Simulation summary

* Mo (#229), Ge_Mo at the 1/2⟨111⟩ screw dislocation, Burgers vector 1/2⟨111⟩, line along ⟨111⟩, one defect per 8.1 Å of line: RPBE on PBEsol geometries (remark: the same calculation in r2SCAN missed its lab check in other metals) dislocation binding energy Eb (Eb > 0 means attraction) 0.64 eV
* Co (P63/mmc), Ag on Co's site at the basal ⟨a⟩ edge dislocation, Burgers vector 1/3⟨11-20⟩, line along ⟨1-100⟩, glide plane (0001), one defect per 8.7 Å of line: r²SCAN on RPBE geometries (remark: this method missed its lab check in other metals; this method wrongly puts fcc cobalt below hcp) dislocation binding energy Eb (Eb > 0 means attraction) 0.35 eV
* Ir (#225), substitutional Mn on the Ir site at the 1/2⟨110⟩ edge dislocation, Burgers vector 1/2⟨110⟩, line along ⟨112⟩, glide plane (111), one defect per 9.4 Å of line: RPBE on PBEsol geometries (remark: the same calculation in r2SCAN missed its lab check in other metals) dislocation binding energy Eb (Eb > 0 means attraction) 0.30 eV
* SiC (P63mc), Ti on Si's site at the C core of the basal 30° Shockley partial, 4H polytype, Burgers vector 1/3⟨1-100⟩, line along ⟨11-20⟩, glide plane (0001), core structure: glide set, with its core atoms paired along the line, one defect per 12.3 Å of line: dielectric-dependent r²SCAN hybrid on r²SCAN geometries (remark: the same calculation in r2SCAN missed its lab check in Si) binding energy to the dislocation in charge state 0 (positive = attractive) 0.65 eV
* Ti (#194), interstitial hydrogen at the prism-plane ⟨a⟩-type edge dislocation, Burgers vector 1/3⟨11-20⟩, line along [0001], glide plane (1-100), one defect per 9.2 Å of line: PBEsol (remark: the same calculation in r2SCAN missed its lab check in other metals) dislocation binding energy Eb (Eb > 0 means attraction) 0.17 eV
* Fe (#229), substitutional Cr on the Fe site at the 1/2⟨111⟩ edge dislocation, Burgers vector 1/2⟨111⟩, line along ⟨112⟩, glide plane (110), one defect per 7.0 Å of line: r²SCAN on RPBE geometries (remark: this method missed its lab check; relaxed with another moment than this method's; only the best place tried, as it's hardly bound or is repelled; functionals differ widely in iron) dislocation binding energy Eb (Eb > 0 means attraction) 0.04 eV
* Ru (#194), Ru-site Ar at an ⟨a⟩ edge dislocation of the prismatic slip system, Burgers vector 1/3⟨11-20⟩, line along [0001], glide plane (1-100), one defect per 8.5 Å of line: r²SCAN on PBEsol geometries (remark: this method missed its lab check in other metals) dislocation binding energy Eb (Eb > 0 means attraction) 3.77 eV
* Al (#225), interstitial boron atom at the 1/2⟨110⟩ edge dislocation, Burgers vector 1/2⟨110⟩, line along ⟨112⟩, glide plane (111), one defect per 9.8 Å of line: r²SCAN on PBEsol geometries (remark: this method missed its lab check) dislocation binding energy Eb (Eb > 0 means attraction) 0.62 eV
* Si (#227), Si-site Ge impurity at the 30-degree Shockley partial dislocation, Burgers vector 1/6⟨112⟩, line along ⟨110⟩, glide plane (111), core structure: glide set, with its core atoms paired along the line, one defect per 15.4 Å of line: HSE06 on r²SCAN geometries (remark: the same calculation in r2SCAN missed its lab check) binding energy to the dislocation (positive = attractive) at a Fermi level 0.16 eV above the VBM 0.06 eV, binding energy to the dislocation (positive = attractive) at a Fermi level 1.11 eV above the VBM 0.06 eV
* W (#229), Ir_W at the 1/2⟨111⟩ screw dislocation, Burgers vector 1/2⟨111⟩, line along ⟨111⟩, one defect per 8.2 Å of line: r²SCAN on PBEsol geometries (remark: this method missed its lab check) dislocation binding energy Eb (Eb > 0 means attraction) 1.08 eV
* GaN (P63mc), Na on Ga's site at the threading screw (c-type) dislocation, Burgers vector [0001], line along [0001], lowest core structure found, one defect per 10.4 Å of line: dielectric-dependent r²SCAN hybrid on r²SCAN geometries (remark: the same calculation in r2SCAN missed its lab check in Si) segregation energy from the bulk (charge state -2) to the dislocation core (charge state +1), Fermi level at mid-gap, sign chosen so that positive means attraction 3.36 eV
* Cu (Fm-3m), interstitial H at the 1/2⟨110⟩ edge dislocation, Burgers vector 1/2⟨110⟩, line along ⟨112⟩, glide plane (111), one defect per 8.7 Å of line: PBEsol (remark: the same calculation in r2SCAN missed its lab check) dislocation binding energy Eb (Eb > 0 means attraction) 0.12 eV